First-principles data

ZrMo2O5 (P-1) by r2SCAN → net moment 0.0 μB per atom
BiAl₃O₆ (R3̄) by r²SCAN+rVV10 → net moment 0.0 μB per atom
Sc₂SnO₅ (P2₁/c) by r²SCAN+rVV10 → net moment 0.0 μB per atom
Mn2GeTaSe6 (C2/m) by r²SCAN+rVV10 (remark: the magnetic order is undecided) → net moment 0.1 μB per atom
Ca₄AuSb₃ (Cc) by r2SCAN → net moment 0.0 μB per atom
ScTiCo₆ (Fm3̄m) by r2SCAN → net moment 0.8 μB per atom
Fe₂PdS₄ (P4₁22) by r²SCAN+rVV10 → net moment 0.1 μB per atom
AuBe12 (I4/mmm) by r2SCAN → net moment 0.0 μB per atom
WOCl₃ (P4̄2₁m) by r²SCAN+U+rVV10 (remark: the magnetic order is undecided) → net moment 0.0 μB per atom
La2YSe (P4/nmm) by r2SCAN → net moment 0.1 μB per atom
Ni₂CuC₂ (P3̄m1) by r2SCAN (remark: the magnetic order is undecided) → net moment 0.3 μB per atom
SiSe₃ (C2/m) by r²SCAN+rVV10 → net moment 0.0 μB per atom
Ni6MnFe2Si3O16 (R3m) by HSE06 (remark: the magnetic order is undecided) → net moment 0.6 μB per atom
AgCrVO₄ (Pnma) by r²SCAN+U → net moment 0.6 μB per atom
MnPt2AsF3 (Imma) by r²SCAN+rVV10 (remark: the magnetic order is undecided) → net moment 0.6 μB per atom
TaPd₂Se₄ (Fd3̄m) by r²SCAN+rVV10 → net moment 0.0 μB per atom
YNbO₃ (P1) by r2SCAN → net moment 0.0 μB per atom
SrPtAs₂O₅ (Pnma) by r²SCAN+rVV10 → net moment 0.0 μB per atom
BaScF (C2/c) by r2SCAN (remark: the magnetic order is undecided) → net moment 0.3 μB per atom
NdAlBi2 (P-1) by r²SCAN+rVV10 (remark: 4f moments left out) → net moment 0.0 μB per atom
LuV₂Fe₁₀ (Immm) by r2SCAN → net moment 1.5 μB per atom [expt.: LuV2Fe10 (ThMn12 type, I4/mmm): saturation moment per atom = 1.192 μB (4.2 K)]
W5Mo (Cmmm) by r2SCAN → net moment 0.0 μB per atom
Zr₆Co₂C₅N (Pmmm) by PBEsol → net moment 0.0 μB per atom
Ti₂O₃ (Cc) by r²SCAN+U → net moment 0.0 μB per atom
Mn3PdF8 (R-3) by HSE06 → net moment 1.1 μB per atom
PdRu₂O₄ (P2₁/c) by r2SCAN → net moment 0.0 μB per atom
VOSe (C2/m) by r²SCAN+rVV10 (remark: the magnetic order is undecided) → net moment 0.3 μB per atom
LiMnNiGe (F4̄3m) by r2SCAN → net moment 1.0 μB per atom
CuInXeBr4 (I-4) by r²SCAN+rVV10 → net moment 0.0 μB per atom
ScFe₃Rh₄ (Im3̄m) by r2SCAN → net moment 1.6 μB per atom
NiAuO₂(NO₃) (P2₁/c) by r²SCAN+rVV10 → net moment 0.0 μB per atom
Cu₂IrO₅ (Cmmm) by r2SCAN (remark: the magnetic order is undecided) → net moment 0.0 μB per atom